Simulation summary

Q: What does r²SCAN give for ZnInAlO4 (Cmcm)?
A: The electrons per atom (filled shells, Al 3p) is 0.7, the band centre from the valence band top (filled shells, Al 3p) is -3.76 eV, the electrons per atom (filled shells, O 2p) is 5.1 and the band centre from the valence band top (filled shells, O 2p) is -2.73 eV.

Task: estimate the HSE06 result for CaTiS3 (Pnma).
Answer: theoretical band gap 1.03 eV

Q: What does r²SCAN give for tetragonal FeCoIr (I4mm)?
A: The unscreened plasma energy of free electrons is 5.99 eV, the least unscreened plasma energy over polarisations is 5.37 eV, the lowest plasmon is 22.82 eV, the plasmonic quality −ε1/ε2 at 633 nm is 0.10, the sunlight absorbed by an opaque piece is 38 % and the daylight through a 10 nm film is 22 %.

Q: What does r²SCAN give for hexagonal titanium monoantimonide (P63/mmc)?
A: The mean Bader charge (Ti) is 1.29 e and the mean Bader charge (Sb) is -1.29 e.

Task: estimate the r²SCAN result for rhombohedral Y2Mg2In (R-3m).
Answer: net magnetic moment 0.00 μB/atom

Task: estimate the r²SCAN result for In3Ga8Al3 (Immm).
Answer: electrons per atom (filled shells, Ga 4p) 2.0, band centre from the Fermi level (filled shells, Ga 4p) -3.95 eV, electrons per atom (filled shells, Al 3p) 1.9 and band centre from the Fermi level (filled shells, Al 3p) -4.54 eV

Q: What does r²SCAN give for triclinic MgTiSiO5 (P1)?
A: The electrons per atom (filled shells, Ti 3d) is 1.9, the band centre from the valence band top (filled shells, Ti 3d) is -3.21 eV, the electrons per atom (filled shells, Si 3p) is 0.9, the band centre from the valence band top (filled shells, Si 3p) is -4.27 eV, the electrons per atom (filled shells, O 2p) is 5.1 and the band centre from the valence band top (filled shells, O 2p) is -2.51 eV.

Q: What does r2SCAN+rVV10 give for rhombohedral Zn2GaCr3Te8 (R-3m)?
A: The sizes of spin moments (with spin-orbit coupling, Cr) is 3.12 μB.

Q: What does r2SCAN+U shifted to the HSE06 gap give for cubic Cs2NaUCl6 (Fm-3m)?
A: The onset of direct absorption at 10 per μm is 3.22 eV, the direct absorption at 589 nm is 0.00 per μm and the efficiency of an ideal solar cell 0.5 μm thick by direct absorption is 3.2 %.

Q: What does r²SCAN give for InAlWO6 (P-31c)?
A: The field gradient Vzz (In) is -0.76 ×10²¹ V/m², the field gradient's asymmetry (In) is 0.00, the quadrupole coupling size (In) is 14.2 MHz, the highest NQR line (In) is 2.37 MHz, the field gradient Vzz (Al) is -0.027 ×10²¹ V/m² and the field gradient's asymmetry (Al) is 0.00.

Q: What does r2SCAN+rVV10 give for tetragonal Fr2TaSCl5 (I4mm)?
A: The field gradient Vzz (Fr) is -4.16 ×10²¹ V/m², the field gradient's asymmetry (Fr) is 0.88, the field gradient Vzz (Ta) is -21.7 ×10²¹ V/m², the field gradient's asymmetry (Ta) is 0.00, the quadrupole coupling size (Ta) is 1663 MHz and the highest NQR line (Ta) is 356 MHz.

Q: What does r²SCAN give for orthorhombic Ru2ZnB2 (Cmmm)?
A: The elastic constant (C44) is 85.7 GPa, the elastic constant (C55) is 133 GPa and the elastic constant (C66) is 95.7 GPa.

Q: What does r²SCAN give for tetragonal HfPtAu (I4mm)?
A: The mean Bader basin volume (Hf) is 12.2 Å³, the mean Bader basin volume (Pt) is 20.6 Å³ and the mean Bader basin volume (Au) is 20.2 Å³.

Q: What does r2SCAN+rVV10 give for monoclinic AsSAt (P21/c)?
A: The energy above hull is 0.0 meV/atom, the density is 5.79 g/cm³ and the formation energy with spin-orbit coupling is -0.123 eV/atom.

Task: estimate the r2SCAN+U result for orthorhombic bismuth manganese trioxide.
Answer: gap slope with pressure -41.8 meV/GPa, theoretical gap slope with log volume 6.22 eV, theoretical least direct gap slope with log volume 6.11 eV, log moment slope with log volume 0.23 and hydrostatic bulk modulus 149 GPa

Task: estimate the r2SCAN+U result for triclinic Fe6Ti4O15 (P-1).
Answer: mean Bader charge (Fe) 1.65 e, mean Bader charge (Ti) 2.35 e and mean Bader charge (O) -1.28 e

Q: What does r2SCAN+rVV10 give for monoclinic Tl3ErBi2Se6 (C2/m)?
A: The formation energy is -0.87 eV/atom.

Q: What does r2SCAN+U give for monoclinic CaVP4O12 (C2/c)?
A: The field gradient Vzz (Ca) is -1.54 ×10²¹ V/m², the field gradient's asymmetry (Ca) is 0.64, the quadrupole coupling size (Ca) is 1.52 MHz, the highest NQR line (Ca) is 0.312 MHz, the field gradient Vzz (V) is -1.75 ×10²¹ V/m² and the field gradient's asymmetry (V) is 0.28.

Task: estimate the r2SCAN+rVV10 shifted to the HSE06 gap result for monoclinic (N2H6)(HPO3F)2 (C2/c).
Answer: refractive index at long wavelengths 1.49, electronic permittivity 2.23, refractive index at 589 nm 1.50, birefringence at long wavelengths 0.066, birefringence at 589 nm 0.069 and Abbe number 91

Task: estimate the r2SCAN+U+rVV10 result for monoclinic RbYCo2Cl8 (C2/m).
Answer: energy above hull 86 meV/atom and density 2.80 g/cm³

Task: estimate the r²SCAN result for orthorhombic TaNbMnB4 (Imm2).
Answer: formation energy -0.70 eV/atom

Task: estimate the r2SCAN+rVV10 result for tetragonal Ba8Bi5Te (I-4).
Answer: nearest neighbours (Ba–Bi) 3.53 Å and nearest neighbours (Ba–Te) 3.53 Å

Q: What does r²SCAN give for rhombohedral Li8PuO6 (R-3)?
A: The energy above hull is 16 meV/atom, the cohesive energy is 4.48 eV/atom, the density is 4.59 g/cm³ and the formation energy with spin-orbit coupling is -2.298 eV/atom.
Measurements on it find a density of 4.42 g/cm³ (hexagonal).

Task: estimate the r²SCAN result for orthorhombic LaCu6Zn6 (Immm).
Answer: colour CIELAB (L*) 86, colour CIELAB (a*) 1, colour CIELAB (b*) 5 and colour CIELAB (C*) 6